[RPBE ΔSCF on r²SCAN+rVV10 geometries] bare (111)-oriented copper surface, As atom (bonded to 3 H, and to Cu of the surface) of intact adsorbed AsH3, θ = 1.14 nm⁻² (remark: not checked against measurements): ΔEB(As 3d5/2) relative to As bound to 3 H in AsH₃(g), with the adsorbate-free work function φ added to the Fermi-referenced EB = -1.63 eV
[r²SCAN+rVV10//rev-vdW-DF2] surface dissociation of SiH* to H* + Si* on Rh(211) precovered by silicon (20.6 atoms nm⁻²), slab cell with a surface area of 1.07 nm² (remark: the same calculation in rev-vdW-DF2 missed its lab check on clean surfaces' barriers; the layer has a lower arrangement that the search missed; the barrier may be too high, as the path starts above the reactants' lowest state; counts from the reactant's rearranged layer; the top may be too high, as its layer is in a higher form than the reactant's; a lower path, on which other bonds change too, may exist; the slab's lower magnetic state isn't used): transition-state destabilisation relative to the clean surface, both energies referenced to the gas (positive = less stable) = 3.57 eV
[DFT-HSE06] InGaZnO₄ (space group P2/m), fluorine dopant on an oxygen site complexed with a lithium dopant on a zinc site (FO–LiZn), Ga and Zn ordered in rows, charge +1, spin 1/2, on the O site with 3 In and 1 Zn at a mean 2.12 Å, about Cs symmetry, nucleus: F with 1 Li at 2.08 Å and 3 In at 2.28 to 2.32 Å, part of the defect, 2.83 Å from the atom with the most spin: spin-up minus spin-down electron count in the atom's Voronoi cell = 0.003 electrons, p-orbital spin population in the atom's PAW sphere = 0.003 electrons
[r²SCAN+rVV10 with HSE06 band edges] In4AsP3 (space group P-43m), interstitial Cr, an ordered alloy (remark: a lower state may be missing; a further charge may be stable; a charge may not be stable): maximum stable charge state, q_max = 2 e
[DFT-PBEsol] CaF₂ (space group Fm3̄m), fluorite structure, (001)[110] shear, other stress components relaxed (remark: not checked against measurements; in r2SCAN an instability sets in before the peak): engineering shear strain at peak shear stress = 24.5 %
[DFT-PBEsol] polar orthorhombic (Pca21) ZrO2 with Ge on 9.38% of the cation sites, stress-free, one quasi-random Zr29Ge3O64 cell (remark: not checked against measurements): direction-averaged optical permittivity = 5.42
[r²SCAN+rVV10//PBE0-D3(BJ)] gas-phase reaction Sc(N(CH3)2)3 → Sc(N(CH3)2)2 + N(CH3)2 (remark: not checked against measurements): ΔrH(298 K) = 338.5 kJ/mol
[r²SCAN with semicore states] non-crystalline In–Ga–Zn oxide with [In]:[Ga]:[Zn] = 1:1:4, O atom (bonded to 1 In, 2 Ga and 1 Zn at 1.89 to 2.17 Å), non-defective cell, melt-quench realization 3 (remark: such values missed their lab check; a learned potential made the glass): ¹⁷O quadrupole coupling constant (C_Q) = 1.27 MHz
[r²SCAN with HSE06 band edges] YAG (Y₃Al₅O₁₂) (space group Ia3̄d), molybdenum at an interstitial site (Moᵢ) (remark: a lower state may be missing; less sure for a partly filled d or f shell; the host's gap may be too narrow): (+2/+1) thermodynamic transition level above the valence band edge = 4.67 eV, (+2/+1) thermodynamic transition level below the conduction band edge = 1.59 eV, (+1/0) thermodynamic transition level above the valence band edge = 4.97 eV, (+1/0) thermodynamic transition level below the conduction band edge = 1.28 eV
[HSE06 on r²SCAN+rVV10 geometries] a free-standing (011) film of 8 cation layers cut from polar orthorhombic (Pca21) ZrO2, polar axis c, with 1 × (F⁻ added on the positive face and H⁺ added on the negative face) per 38 Å² cell (remark: not checked against measurements; sensitive to the arrangement of H; the k-mesh can miss a band edge): χ (bulk CBM, P⁺ surface) = 3.83 eV, E_vac − E_CBM(bulk) at the negative polar face = 1.26 eV
[PBEsol (partly with r²SCAN force constants) + T-matrix and Boltzmann transport] beta-Si3N4 (space group P63/m), Li on Si's site, charge -3, no free-carrier scattering, 1e20 defects/cm³ (remark: the same calculation in r2SCAN missed its lab check on dopants that give free carriers; the defect's scattering is probably a little low; this method makes the pure crystal's conductivity far too high): average phonon-defect scattering rate at 2 THz = 1.3 ns⁻¹, average phonon-defect scattering rate at 3 THz = 12 ns⁻¹, average phonon-defect scattering rate at 4 THz = 16 ns⁻¹, average phonon-defect scattering rate at 6 THz = 170 ns⁻¹, average phonon-defect scattering rate at 8 THz = 170 ns⁻¹, average phonon-defect scattering rate at 12 THz = 120 ns⁻¹
[B2GP-PLYP-D3(BJ)//ωB97X-D3(BJ)] gaseous W(tBu)F5, name: (tert-butyl)pentafluorotungsten (remark: not checked against measurements): vertical ionization potential = 10.28 eV, adiabatic ionization energy (AIE) with the cation as a loose complex of fragments = 8.21 eV, vertical electron affinity = 2.13 eV, adiabatic electron affinity = 2.70 eV, vertical electron detachment energy of the anion = 3.23 eV
[r²SCAN+rVV10] Cl adsorbed on clean InP(110), coverage 1.4 nm⁻², 1.47 nm² slab cell (remark: from a provisional projection): ⟨ICOHP⟩ of intact In–P back bonds, before modification, surface In sites taking up 1 added Cl = -4.89 eV, post-modification mean ICOHP of surviving back bonds to P at surface In bonded to 1 added Cl = -4.26 eV
[DFT-r2SCAN] Mn-for-Ni substitution at the coincidence-site-lattice interface of NiAl(110) with O-terminated α-quartz SiO₂(0001), area per solute 1.74 nm², supercell with 15:8 surface cells, rotation angle 30°, in-plane strains in SiO₂ of 2.9% and 0.8% (remark: not checked against measurements; an idealized interface, with no sites tried inside the SiO2; the partner has distorted): solute binding energy at the most stable site relative to a substitutional site in bulk NiAl, negative if bound = -1.55 eV
[DFT-r2SCAN] W (space group Im3̄m), Co_W at the unstable stacking fault along the 1/2[111̄] slip path on (112) (remark: not checked against measurements; the reference site may not be converged): segregation energy at the site closest to the fault plane (negative = bound) = -0.797 eV
[DFT-PBEsol] Cr diffusion along the Σ7 (321)[-111] symmetric tilt grain boundary in fcc Au (remark: the same calculation in r2SCAN missed its lab check): substitutional Cr energy relative to the most stable Cr site there = 0.00 eV, substitutional chromium–gold vacancy pair energy relative to the most stable chromium state there = 0.35 eV, interstitial or interstitialcy Cr defect energy, with the most stable Cr state there as zero = 0.76 eV
[optB88-vdW//r²SCAN+rVV10] amorphous SiO₂ with 4.1 OH/nm², reaction O-H* + CoCp2 → O-Co(C5H5)* + CpH (CoCp2 = bis(cyclopentadienyl)cobalt) at a full inhibitor layer of bis(dimethylamino)dimethylsilane (bound by SiMe2(NMe2)2 + H* → SiC4H12N* + C2H7N; 2.1 per nm²), less one molecule per cell,, in-plane cell area 1.45 nm² (remark: not checked against measurements; one patch of a glass that a learned potential made; the reference layer relaxed to a lower form; the slab has a lower form): reaction energy before product desorption, relative to the separated reactants = -0.67 eV, ΔEr for non-interacting reactants going to non-interacting products = 0.45 eV
[r²SCAN+rVV10] glassy TiSi₂O₆, reaction Ti-O + H2O → Ti-OH + H-O of one molecule with one Ti-O bond, at one 2.18 Å bond picked for a low transition state and for a low product, with the attacked Ti bonded to 6 O, and the leaving O to 3 Ti at angles of 92° and 98° to the bond, with the molecule beside it, before it reacts (remark: a learned potential made the glass; other bonds change too): Ti–O distance for the scissile bond (attacked to departing atom) = 3.46 Å, d(Ti–O) between the attacked atom and the O from the molecule = 2.42 Å, internuclear distance r from the transferred H to the O of the attacking molecule = 0.99 Å, d(O_leaving–H_transferred) = 2.52 Å
[r²SCAN+rVV10] WCl₆ adsorbed on single-layer MoS₂ without a substrate, coverage 0.72 × 10¹⁴ cm⁻², molecular state: shortest non-bonded adsorbate Cl to surface S distance = 3.54 Å, largest change in W–Cl bond distance upon adsorption = 0.004 Å
[CCSD(T)//ωB97X-D3(BJ)] gas-phase dissociative electron attachment e⁻ + ZnMe(SH) → Zn(SH) + CH3⁻ (remark: not checked against measurements): thermochemical threshold at 0 K = 3.17 eV
[harmonic transition-state theory on RPBE//rev-vdW-DF2] breakdown of CH₃C(CH)O already adsorbed on ruthenium (0001) into CH₃CO* and CH*: log10 of the rate constant of the forward reaction in s⁻¹ at 200 °C = 6.4, log10 of the rate constant of the forward reaction in s⁻¹ at 300 °C = 7.4, log10 of the rate constant of the forward reaction in s⁻¹ at 400 °C = 8.1, log10 of the reverse reaction rate per site in s⁻¹ at unit coverages and 300 °C = 5.0
[r²SCAN+rVV10] shorted SrRuO₃(001)/PbZr₀.₅Ti₀.₅O₃(001)/SrRuO₃(001) MFM stack (tetragonal P4mm ferroelectric, SrO electrode termination), 17 cation planes thick, ending in (Zr,Ti)O2, ordered alloy, cubic perovskite SrRuO3 strained to fit the film, abrupt single-domain model, planes counted from the interface that the polarization points away from (remark: not checked against measurements): out-of-plane polar displacement of cations relative to anions in cation layer 1 = 0.32 Å, out-of-plane polar displacement of cations relative to anions in cation layer 2 = 0.35 Å, out-of-plane polar displacement of cations relative to anions in cation layer 3 = 0.28 Å, out-of-plane polar displacement of cations relative to anions in cation layer 4 = 0.36 Å, out-of-plane polar displacement of cations relative to anions in cation layer 5 = 0.28 Å, out-of-plane polar displacement of cations relative to anions in cation layer 6 = 0.37 Å
[B2GP-PLYP-D3(BJ)//ωB97X-D3(BJ)] gas-phase dissociative electron attachment e⁻ + SnH3Et → SnH2Et + H⁻ (remark: not checked against measurements): thermochemical threshold at 0 K = 2.63 eV
[B2GP-PLYP-D3(BJ)//ωB97X-D3(BJ)] gas-phase dissociative ionization e⁻ + MoCp(CO)2(NO) → MoCp(CO)(NO)⁺ + CO + 2 e⁻ (remark: not checked against measurements; the double hybrid and the other functionals disagree; spin-contaminated): thermochemical threshold at 0 K = 10.22 eV